Simulation summary

At the HSE06 level, BaSrSiO4 (space group P21/c) shows a theoretical minimum vertical gap between the valence and conduction bands of 6.57 eV.